DFT results

crystal; case; functional; remark; energy relative to the polar Pca21 phase [meV per formula unit]
tetragonal (P42/nmc) Hf0.5Zr0.5O2:La,H with La at a cation-site fraction of 6.25% and H at an anion-site fraction of 3.12%; stress-free, one quasi-random Hf15Zr15La2O62H2 cell; PBEsol; the same calculation in r2SCAN+rVV10 missed its lab check; 40.4
tetragonal (P42/nmc) Hf0.5Zr0.5O2:Sc,Cl with Sc at a cation-site fraction of 6.25% and Cl at an anion-site fraction of 3.12%; stress-free, one quasi-random Hf15Zr15Sc2O62Cl2 cell; r2SCAN; "the same calculation in r2SCAN+rVV10 missed its lab check; the tetragonal cell is distorted, and is tetragonal only on average"; 40.2
monoclinic (P21/c) ZrO2 with La on 6.25% of the cation sites and H on 3.12% of the anion sites; stress-free, one quasi-random Zr30La2O62H2 cell; PBEsol; not checked against measurements; -24.8
non-polar orthorhombic Hf0.75Zr0.25O2 (space group Pbcn) doped with 3.12 cat.% Si; stress-free, one quasi-random Hf23Zr8SiO64 cell; r2SCAN; not checked against measurements; 17.4
HfO2 in the orthorhombic Pbcn structure with 6.25% Sr and 12.5% Ta substitution on the cation sublattice; stress-free, one quasi-random Hf26Ta4Sr2O64 cell; HSE06 on r²SCAN+rVV10 geometries; not checked against measurements; -29.6
P21/c-phase HfO2 with 3.12% of cation sites La, 3.12% of cation sites Y and 1.56% of O sites vacant to compensate charge; stress-free, one quasi-random Hf30LaYO63 cell; PBEsol; not checked against measurements; -40.9
Ba/W-codoped ZrO2 in the antipolar Pbca phase, 6.25 cation% Ba and 6.25 cation% W; stress-free, one quasi-random Zr28Ba2W2O64 cell; HSE06 on r²SCAN+rVV10 geometries; not checked against measurements; 4.4
tetragonal (P42/nmc) ZrO2:Nb,N with Nb at a cation-site fraction of 6.25% and N at an anion-site fraction of 3.12%; stress-free, one quasi-random Zr30Nb2O62N2 cell; HSE06 on r²SCAN+rVV10 geometries; the same calculation in r2SCAN+rVV10 missed its lab check; 25.4
tetragonal (P42/nmc) ZrO2:Al,H with Al at a cation-site fraction of 3.12% and H at an anion-site fraction of 1.56%; stress-free, one quasi-random Zr31AlO63H cell; HSE06 on r²SCAN+rVV10 geometries; the same calculation in r2SCAN+rVV10 missed its lab check; 19.3
t-phase Hf0.25Zr0.75O2 (P42/nmc) with 6.25% Sc (cation-site basis) and 1.56% compensating O vacancies (O-site basis); stress-free, one quasi-random Zr23Hf7Sc2O63 cell; r²SCAN+rVV10; this method missed its lab check; 19.5
HfO2 in the orthorhombic Pbcn structure with 3.12% Si and 3.12% Ti substitution on the cation sublattice; stress-free, one quasi-random Hf30SiTiO64 cell; LDA; not checked against measurements; 83.1